Simulation summary

| Formula | Space group | System | Theory | Remark | Result | measured |
|---|---|---|---|---|---|---|
| WMoSc2Mg2O8 | C2/m | ε_[010] = -0.75%, uniaxial | vdW-DF2 | not the ground state; doubtful: the run may have ended in a false, metastable or unconverged electronic or spin state | largest spin moment on one atom 0.042 μB | - |
| In2AlP2As | P3m1 | - | r2SCAN | - | energy of formation -0.46 eV/atom | - |
| Zr3NbZn2 | P4/mmm | - | PBEsol | - | calculated band gap 0.00 eV | - |
| K2TlInCl8 | I-4 | at 2 GPa | r2SCAN | - | lattice constant a 6.740 Å; lattice constant c 14.56 Å; density 3.420 g/cm³; mean distance to the nearest neighbour 2.525 Å; shortest distance from In to its first shell of neighbours 2.381 Å; longest distance from In to its first shell of neighbours 2.381 Å | - |
| YCu4In | F-43m | - | PET-OMAD-S (machine-learned potential) | - | energy of formation -0.30 eV/atom | - |
| Mo6PtAg | Pm-3 | - | EAM (force field) | - | volume 16.3 Å³/atom | - |
| Sn2ZnCdSb4 | I-4 | - | LDA | - | energy of formation -0.01 eV/atom | - |
| BaPb2F6 | Immm | - | r2SCAN | - | density 6.785 g/cm³; mean distance to the nearest neighbour 2.566 Å; lattice constant a 4.264 Å; lattice constant b 6.008 Å; lattice constant c 12.72 Å; mean distance from the Ba site to its 8 nearest neighbours 2.658 Å | - |
| Ba2Cu3AgO4 | C2/m | at 1.5 GPa | r2SCAN | without LO-TO splitting | top optical phonon 630 cm-1 | - |
| Zn4SSeTe2 | P3m1 | - | PBEsol+D3(BJ) | - | calculated smallest direct gap 0.672 eV | - |
| GaLa3O | Pm-3m | - | HSE06 | - | density of states within about 0.4 eV of the Fermi level 0.507 states/eV per atom | - |
| Ni2B | C2/m | - | revTPSS | - | calculated band gap 0.00 eV | Ni2B (I4/mcm): band gap 0 eV (metallic, no gap) |